{"compound": "AlIr7", "space_group": "Fm-3m, cubic", "system": "substitutional tin impurity at the aluminum site (SnAl), 1 out of 4", "method": "r²SCAN", "density of states within about 0.4 eV of the Fermi level [states/eV per atom]": 0.765}
{"compound": "Ag2Br6Rh", "space_group": "P-31m, trigonal", "system": "neutral bromine vacancy defect (VBr), 27 atoms per supercell", "method": "HSE06+D3(BJ)", "density of states within about 0.4 eV of the Fermi level [states/eV per atom]": 0.584}
{"compound": "C3CrNTi3", "space_group": "Cm, monoclinic", "method": "HSE", "density of states within about 0.4 eV of the Fermi level [states/eV per atom]": 0.098, "largest spin moment on one atom [μB]": 2.328}
{"compound": "Al3Cu2La", "space_group": "P6/mmm, hexagonal", "system": "neutral aluminum antisite on the copper site (AlCu), 72 atoms per supercell", "method": "r²SCAN+SOC", "density of states within about 0.4 eV of the Fermi level [states/eV per atom]": 0.288}
{"compound": "Al4GaNi18Si", "space_group": "I4/mmm, tetragonal", "method": "TASK", "density of states within about 0.4 eV of the Fermi level [states/eV per atom]": 0.664, "spin polarisation near the Fermi level [%]": -53.62, "largest spin moment on one atom [μB]": 0.340}
{"compound": "CoGaGe", "space_group": "Pnma, orthorhombic", "method": "r²SCAN", "density of states within about 0.4 eV of the Fermi level [states/eV per atom]": 0.553}
{"compound": "AgGa2Se4", "space_group": "P-42m, tetragonal", "system": "substitutional copper impurity at the silver site (CuAg), 1 out of 4", "method": "optB88-vdW", "density of states within about 0.4 eV of the Fermi level [states/eV per atom]": 0.435}
{"compound": "CuLa6Se5", "space_group": "C2/m, monoclinic", "method": "r²SCAN+D4", "density of states within about 0.4 eV of the Fermi level [states/eV per atom]": 0.608}
{"compound": "Ir2PtCuAl8", "space_group": "P422", "system": "neutral Pt-on-Ir antisite (next to 8 Al and 2 Cu), 24-atom cell", "method": "SCAN", "density of states within about 0.4 eV of the Fermi level [states/eV per atom]": 0.401}
{"compound": "Au4Ga3InSr2", "space_group": "P-4m2, tetragonal", "system": "neutral gold vacancy defect (VAu) (site 1 of 3), 30 atoms per supercell", "method": "mBEEF", "density of states within about 0.4 eV of the Fermi level [states/eV per atom]": 0.439}
{"compound": "Ni3Au2CuSn6", "space_group": "P-3m1", "method": "SG4", "density of states within about 0.4 eV of the Fermi level [states/eV per atom]": 0.435}
{"compound": "Co2Mo3RuSi3", "space_group": "P3m1, trigonal", "system": "substitutional nickel impurity at the silicon site (NiSi) (next to 3 Co, 3 Mo, 1 Ru and 3 Si), 1 out of 12", "method": "r²SCAN+rVV10", "density of states within about 0.4 eV of the Fermi level [states/eV per atom]": 0.646}
{"compound": "N2YZr", "space_group": "R-3m, rhombohedral", "method": "BEEF-vdW", "density of states within about 0.4 eV of the Fermi level [states/eV per atom]": 0.231}
{"compound": "Y2Pd3AgAl4", "space_group": "P-4m2", "system": "neutral Pd vacancy (4-fold site), 30-atom cell", "method": "LAK", "density of states within about 0.4 eV of the Fermi level [states/eV per atom]": 0.571}
{"compound": "ScSeTe", "space_group": "Cmcm, orthorhombic", "system": "substitutional phosphorus impurity at the tellurium site (PTe), doped with 8.33% phosphorus", "method": "rMS-RPBEl", "density of states within about 0.4 eV of the Fermi level [states/eV per atom]": 0.201}
{"compound": "Ge2La2Pd", "space_group": "C2/m, monoclinic", "system": "substitutional platinum impurity at the palladium site (PtPd), 1 out of 6", "method": "N12", "density of states within about 0.4 eV of the Fermi level [states/eV per atom]": 0.694}
{"compound": "hcp yttrium", "method": "HSE", "density of states within about 0.4 eV of the Fermi level [states/eV per atom]": 1.436}
{"compound": "PdPtNi3", "space_group": "Pm", "method": "GGA-PBEsol", "density of states within about 0.4 eV of the Fermi level [states/eV per atom]": 1.483, "spin polarisation near the Fermi level [%]": -55.28, "largest spin moment on one atom [μB]": 0.790, "energy of mixing from Pt2Ni3 and Pd2Ni3 in the Pm structure [meV/atom]": 3.248}
{"compound": "α-tungsten diphosphide", "system": "substitutional rhodium impurity at the tungsten site (RhW), 1 out of 12", "method": "rev-vdW-DF2", "density of states within about 0.4 eV of the Fermi level [states/eV per atom]": 0.301}
{"compound": "Pt5W", "space_group": "Cmmm, orthorhombic", "system": "neutral platinum vacancy defect (VPt) (site 2 of 3), 36 atoms per supercell", "method": "r²SCAN", "density of states within about 0.4 eV of the Fermi level [states/eV per atom]": 0.802}
{"compound": "InNi2U", "space_group": "Fm-3m, cubic", "system": "substitutional zirconium impurity at the uranium site (ZrU), 1 out of 8", "method": "rVV10", "density of states within about 0.4 eV of the Fermi level [states/eV per atom]": 1.481}
{"compound": "Sn3Sr2Zn6", "space_group": "P31m, trigonal", "system": "neutral zinc vacancy defect (VZn) (8-fold site), 33 atoms per supercell", "method": "HISS+SOC", "density of states within about 0.4 eV of the Fermi level [states/eV per atom]": 0.258}
{"compound": "Nb2Pt9Au", "space_group": "P4/mmm", "system": "neutral Pt vacancy (site 4 of 4), 24-atom cell", "method": "GGA-PBEsol", "density of states within about 0.4 eV of the Fermi level [states/eV per atom]": 0.526}
{"compound": "AlPt3Sc2", "space_group": "R-3m, rhombohedral", "method": "DFT-LDA", "density of states within about 0.4 eV of the Fermi level [states/eV per atom]": 0.607}